## amorphous SiO2 with 4.1 OH per nm², reaction O-H* + O-GeBr3* → (O)2GeBr2* + HBr (later ligand exchange; following O-H* + GeBr4 → O-GeBr3* + HBr; the grafted Ge is bonded to one O of the surface), 1.45 nm² cell
r2SCAN+rVV10 results
remark: this method missed its lab check on barriers; one patch of a glass that a learned potential made
reaction barrier: 1.17 eV
reverse barrier from the adsorbed products: 0.46 eV

## clean Ge(001)-2×1, reaction GeH3CH3(g) → GeH2CH3* + H* (dissociative adsorption) at the two atoms of one dimer (bare Ge and bare Ge), 2.56 nm² cell
RPBE//r2SCAN+rVV10 results
remark: not checked against measurements
precursor-state adsorption energy before reaction (negative = bound): 0.16 eV
overall reaction energy, from the separated reactants to the product: -0.93 eV

## antipolar orthorhombic (Pbca) HfO2 with Sc on 6.25% of the cation sites and compensating vacancies on 1.56% of the O sites, clamped to the polar phase's (111) plane at -2% biaxial strain, in its own lowest orientation, one quasi-random Hf30Sc2O63 cell
r2SCAN+rVV10 results
crystal volume per cation-sublattice site: 32.29 Å^3
mean biaxial stress (tension positive): -7.4 GPa

## free-standing (101) slab of tetragonal (P42/nmc) ZrO2 with 6 cation layers, indexed using lattice constants 3.6 × 3.6 × 5.2 Å, uncoated, 1 V_O and 2 Zr-site Sc per lateral cell of 45 Å², dopants confined to the outermost cation plane
r2SCAN+rVV10 results
remark: not checked against measurements
Sc solution energy with bixbyite Sc2O3 as source and monoclinic ZrO2 as sink: 0.009 eV per Sc
vacuum-level step change ΔΔE_vac (doped minus undoped, dopant side minus opposite side): -0.21 eV

## monoclinic HfO2 (-111) surface after fluorination (18.3 × 10¹⁴ F atoms/cm²), surface Hf atom (bonded to 4 F and 4 O; 2.3 Å below the adsorbate-free surface's top heavy atom) beside intact adsorbed AlMe2Cl, adsorbed at a surface density of 0.76 × 10¹⁴ per cm²
r2SCAN ΔSCF on r2SCAN+rVV10 geometries results
remark: its lab check passed, but had no case like this; the surface is metastable, as it has a lower form; its calibration, in a metal, may not carry over; a bond of the surface opens; less sure, as electrons probably drifted into a level that the hole pulls down; less sure for a transition metal in a compound
binding energy E_b of the hafnium 4f7/2 level with respect to the vacuum level of the surface without adsorbates (calibrated to one measured line): 24.89 eV

## amorphous In-Ga-Zn-O (In:Ga:Zn = 2:1:1), O atom (bonded to 2 In, 1 Ga and 1 Zn at 1.93 to 2.44 Å), non-defective cell, melt-quench realization 8
HSE06 on r2SCAN geometries results
remark: such values missed their lab check; a learned potential made the glass
¹⁷O NMR quadrupolar coupling parameter C_Q: -3.62 MHz

## a-In-Zn-O (cation ratio In:Zn = 1:3), O atom (bonded to 2 In and 2 Zn; 2.60 Å from the defect) at an O vacancy holding one H (charge -1; as H on metal; the missing O was bonded to 2 In and 1 Zn; nearest metals Zn at 1.9 Å, In at 2.1 Å, In at 2.2 Å, Zn at 2.6 Å and Zn at 2.9 Å)
LAK on r2SCAN geometries results
remark: such values missed their lab check; a learned potential made the glass; it may ionize in a larger cell; metals trap two of the electrons, and in HSE06 such forms are almost never as stable as charge +1
¹⁷O NMR quadrupolar coupling parameter C_Q: 1.52 MHz

## HfN [Fm-3m, no. 225], unsupported (100) film with a thickness of 0.23 nm, made, 1 monolayer, 300 K, transport along [011]
RPBE on rescaled r2SCAN geometries results
remark: not checked against measurements; functionals differ widely on its moments
ballistic conductance per unit width for a Fermi level shift of -0.2 eV: 2.77 G₀/nm
ballistic conductance per unit width for a Fermi level shift of -0.1 eV: 3.22 G₀/nm
ballistic conductance per unit width for a Fermi level shift of +0.1 eV: 3.53 G₀/nm
ballistic conductance per unit width for a Fermi level shift of +0.2 eV: 3.66 G₀/nm

## orthorhombic Sb2Se3, W dopant on a Sb site (WSb), 4c site, 5-fold coordinated by selenium, average site–Se distance 2.84 Å
HSE06 results
remark: this charge state isn't settled
d_min(W–Se), q = -1: 2.57 Å
tungsten displacement from the lattice site in the -1 charge state: 0.37 Å
d_min(W–Se), q = -2: 2.56 Å
tungsten displacement from the lattice site in the -2 charge state: 0.25 Å

## dissociation of adsorbed SiClF2 into adsorbed SiClF and adsorbed F on the Si-terminated (021) surface of ZrSi2 (c < a < b setting)
harmonic transition-state theory on optB88-vdW//rev-vdW-DF2 results
remark: the same calculation in rev-vdW-DF2 missed its lab check on barriers
lg(k_fwd/s⁻¹) at 200 °C: 2.2
lg(k_fwd/s⁻¹) at 300 °C: 4.0
lg(k_fwd/s⁻¹) at 400 °C: 5.2
log10 of the backward rate constant in site⁻¹ s⁻¹ at 300 °C and unit coverages: 3.9

## TaC [Fm-3m, no. 225], bound Ar–vacancy pair, with the vacancy on the Ta site,, Ar surrounded by 6 C and 12 Ta, including the cost of creating the vacancy, relative to gas-phase Ar and pure elemental Ta
r²SCAN results
remark: not checked against measurements
solution energy without ZPE correction: 11.53 eV
E_sol (with ZPE): 11.59 eV

## lone Mg ad-atom on Ir(111)
RPBE results
remark: the same calculation in r2SCAN+rVV10 missed its lab check on metal adatoms
adatom binding energy relative to the free atom (negative = bound): -2.189 eV

## C96H54 model of a-C:H at 36 at% H, reaction C=C + NH3 → C(NH2)-CH of one molecule with one C=C bond, at one 1.35 Å bond picked for a low transition state and for a low product, with the attacked C bonded to 1 H and 2 C, and the double bond's other C to 1 H and 2 C at angles of 118° and 126° to the bond, with the molecule beside it, before it reacts
r2SCAN+rVV10 results
remark: the glass is a bond-switching model
atoms-in-molecules (AIM) charge on the C undergoing attack: -0.16 e
Bader charge on the other C of the double bond: 0.04 e
QTAIM charge of the molecule's N atom: -1.20 e
net atomic charge of the transferred H from Bader analysis: 0.37 e

## luzonite Ga3AlAs4 [P-43m, no. 215], Au dopant on a Ga site (AuGa), ordered alloy
DD-RSH-CAM results
ZPL position for electron capture by a center of charge -1: 1.06 eV
Franck-Condon shift d_FC for capture of an electron by a center of charge -1: 0.18 eV
avg. phonon energy (e⁻ capture at q = -1): 24 meV
lower limit on the Huang–Rhys factor for electron capture by a center of charge -1: 7.5
classical barrier for electron capture by multiphonon emission at a center of charge -1: 1.09 eV
emission maximum assuming radiative electron capture by a center of charge -1: 0.88 eV

## P63mc phase of GaN incorporating 1.2×10²¹ B atoms per cm³ in place of 2.78% of its Ga atoms, periodically repeated neutral dopants, lattice constants fixed at the undoped r2SCAN values, no SOC
LAK on r2SCAN geometries results
remark: not checked against measurements
CB velocity ratio (doped/undoped, corrected for zone folding, at the E_F expected for 1 e⁻ per dopant): 0.97
conduction-band unfolding weight at the nominal Fermi energy for one electron per impurity: 95 %
relative B weight in conduction-band states at the one-electron-per-dopant filling level: 1.0 %
projected weight of the undoped conduction band on the atom to be replaced, at the level one electron per dopant would reach: 1.0 %

## gaseous InMe2(OH), name: hydroxodimethylindium
binary-encounter-Bethe (BEB) theory on Hartree-Fock orbitals with an ωB97M-V threshold results
remark: this method missed its lab check
maximum total electron-impact ionization cross section: 11.6 Å²

## gaseous Co(EtCp), name: (ethylcyclopentadienyl)cobalt
binary-encounter-Bethe (BEB) theory on G0W0 levels//ωB97X-D3(BJ) results
remark: not checked against measurements
total electron-impact ionization cross section Q_ion(8 eV): 0.299 Å²
total electron-impact ionization cross section Q_ion(10 eV): 1.23 Å²
total electron-impact ionization cross section Q_ion(12 eV): 2.27 Å²
total electron-impact ionization cross section Q_ion(15 eV): 4.78 Å²
total electron-impact ionization cross section Q_ion(20 eV): 9.46 Å²
total electron-impact ionization cross section Q_ion(30 eV): 16.3 Å²

## molybdenum diffusion along the Σ11 (113)[1-10] symmetric tilt grain boundary in face-centered cubic rhodium
GGA-PBEsol results
remark: the same calculation in r2SCAN missed its lab check
energy of substitutional Mo above the most favourable Mo configuration there: 0.00 eV
E(Mo_Rh + V_Rh pair) − E(most stable Mo state there): 1.68 eV

## alpha-Al2O3, Cu interstitial defect next to a N dopant on an O site (Cu_{i}–N_{O}), charge +3, spin 3/2, about C1 symmetry, nucleus: N with 1 Cu at 1.93 Å and 4 Al at 1.96 to 2.27 Å, part of the defect and with the most spin
r2SCAN on HSE06 geometries results
remark: in a test radical the isotropic part was over 25% off the all-electron value
a_iso(¹⁴N): 20.0 MHz
¹⁴N anisotropic hyperfine constant b (A∥ = a + 2b): -8.95 MHz

## Hf/1T-TiS2 monolayer with one upper-face S monovacancy (one Hf atom, no substrate), transition state for permeation through the layer
r2SCAN+rVV10 results
atom height above the monolayer mid-plane: 0.57 Å
QTAIM charge of Hf: 1.86 e
m_Hirshfeld(Hf): 0.01 Bohr magnetons
M_tot: 4 Bohr magnetons
nearest-neighbour Hf–S distance: 2.42 Å
nearest-neighbour Hf–Ti distance: 2.67 Å

## zinc-blende AlP, Ta dopant on an Al site (TaAl), defects of charge +2 at 1 × 10²⁰ cm⁻³, no scattering by free electrons or holes
HSE06 (partly with r2SCAN force constants) + T-matrix and Boltzmann transport results
remark: the same calculation in r2SCAN missed its lab check on dopants that give free carriers; the defect's scattering is probably a little low; from a small supercell, whose images affect the defect strongly
lattice thermal conductivity (T = 300 K, boundary mean free path Λ_b = 20 nm): 9.36 W m⁻¹ K⁻¹
lattice thermal conductivity (T = 300 K, boundary mean free path Λ_b = 100 nm): 16.2 W m⁻¹ K⁻¹
lattice thermal conductivity (T = 300 K, boundary mean free path Λ_b = 1000 nm): 22.5 W m⁻¹ K⁻¹

## Co [Fm-3m, no. 225], suspended 0.87 nm diameter [110]-oriented nanowire, 14-atom repeat unit
RPBE on rescaled PBEsol geometries results
remark: not checked against measurements
energy ΔE above the bulk crystalline phase (T = 0 K): 0.666 eV per atom
effective surface energy γ_eff at 0 K (excess energy per nominal area): 2.13 J/m^2

## gaseous Ta(C5H15N2Si)2(NHtBu)(NtBu) (C5H15N2Si has SMILES CN(C)[N-][Si](C)(C)C), from the crystal with space group P21/c, 4 formula units per primitive cell, hypothetical packing copied from the Nb analogue, an ordered model of a disordered crystal
rev-vdW-DF2 results
total dipole moment μ_tot: 3.86 D
mean r(Ta–N): 2.102 Å

## wurtzite ZnO, Li interstitial defect next to a N dopant on an O site (Li_{i}–N_{O}), charge 0, Cs symmetry, local vibrational mode: the 3rd highest of 6, mainly a stretch of Zn-N
HSE06 at r2SCAN's lattice results
remark: its lab check passed, but had no case like this; may lie within the host's longitudinal optical band
mode frequency (harmonic): 621 cm-1